Simulation summary

[GGA-PBEsol] CsTlTiCl6 (P3m1): electron effective mass = 2.25 m_0
[r²SCAN] GaAl4P4As (R3m), pressure: 8 GPa: electron effective mass = 0.31 m_0
[GGA-PBE] NaAgCl2 (P4/mmm): electron effective mass = 0.31 m_0
[GGA-PBE] hafnium titanate (I-4m2), +1.5% shear deformation between [110] and [001] (remark: doubtful: the cells may differ in a second way, such as a distortion that only some of them made, so their differences needn't come from the stated change): electron effective mass = 1.00 m_0
[GGA-PBEsol] orthorhombic perovskite barium lead oxide, +0.5% axial strain in the [100] direction (remark: doubtful: the gap is so narrow that the bands may be inverted): electron effective mass = 0.58 m_0
[r²SCAN] Ga3Al3As2Sb4 (Cm), -1.6% biaxial strain in the (100) plane: electron effective mass = 0.15 m_0
[r2SCAN+rVV10] silicon(IV) bromide (P2_1/c), +1.5% axial strain in the [001] direction: electron effective mass = 0.68 m_0
[r²SCAN] Cs2BiAsO4 (C2): electron effective mass = 0.87 m_0
[r²SCAN] Al3InN4 (Pm-3m), pressure: 9 GPa: electron effective mass = 0.37 m_0
[PBEsol+D3(BJ)] SnGe2O6 (C222): electron effective mass = 0.50 m_0
[GLLB-SC] CdHgBr4 (C2/m), same cell size and shape as CdHgCl4 (remark: doubtful): electron effective mass = 0.28 m_0
[LAK] cubic CsSnBr3 (Pm-3m): electron effective mass = 0.17 m_0
[GGA-PBE] K2BaSi4 (Ima2): electron effective mass = 0.75 m_0
[GGA-PBEsol] Al3PAsSb (Imm2) (remark: doubtful): electron effective mass = 0.32 m_0
[vdW-DF2] SnWO5 (Pmn2_1), (001)-plane biaxial strain: -2%: electron effective mass = 0.53 m_0
[RPBE] MgCd2ZnO4 (Pm): electron effective mass = 0.16 m_0
[GGA-PBE] InHF2 (P4/mmm), (001)-plane biaxial strain: -0.8%: electron effective mass = 0.29 m_0
[GLLB-SC] gallium(III) antimonide, pressure: 3 GPa (remark: doubtful): electron effective mass = 0.04 m_0; vs experiment: GaSb (F-43m) at ambient pressure: electron mass = 0.044 m_e (band edge)
[GGA-PBE] Na2HgO2 (I4/mmm), (001)-plane biaxial strain: +2.4%: electron effective mass = 0.56 m_0
[AM05] theta-aluminum(III) oxide, +1.6% axial strain in the [010] direction: electron effective mass = 0.38 m_0
[GGA-PBEsol] chalcopyrite zinc germanium diarsenide, biaxially strained by -1.5% in the (110) plane, cell otherwise fixed: electron effective mass = 0.03 m_0
[SCAN] Hf2ZrTiO8 (P2): electron effective mass = 0.98 m_0
[vdW-DF] GaSc3AlN5 (Cm): electron effective mass = 0.43 m_0
[r2SCAN+D3(BJ)] GaAl6N7 (R3m), +1.5% biaxial strain in the (0001) plane: electron effective mass = 0.39 m_0